[vdW-DF-cx] Sc4Ir7Ge6 (Im-3m), Zn substituting for Ge, 1 in 12 (remark: doubtful: it includes the strain energy of another functional's geometry): substitutional energy = 0.93 eV
[MS-PBEl] Ge1 Sn1 (No. 115), Sb-on-Sn substitution (site 1 of 2), 1 out of 16 (remark: doubtful: it includes the strain energy of another functional's geometry): substitutional energy = 0.22 eV
[PBEsol] Pd7 Sn1 (No. 225), Al-on-Sn substitution, 1 out of 4: substitutional energy = -0.39 eV
[r2SCAN] Ca1 Sc1 Se2 (No. 123), Hf-on-Ca substitution, 1 out of 8: substitutional energy = 2.50 eV